DFT results

## In₆La₅Sr (Immm, no. 71), neutral In interstitial, simulation box of 24 atoms
DFT-PBEsol results
DOS near E_F (about ±0.4 eV): 0.762 states/eV per atom

## Cu₄AuHf (F-43m, no. 216)
DFT-r2SCAN results
DOS near E_F (about ±0.4 eV): 0.416 states/eV per atom